First-principles data

Calculations on Nb3Sb in Pm-3n (-3.6% uniaxial strain along [001], other dimensions held) with DFT-PBEsol yield a mean nearest-neighbour (NN) spacing of 2.642 Å, a smallest first-neighbour distance of niobium of 2.524 Å and a maximum first-shell bond length around niobium of 3.192 Å.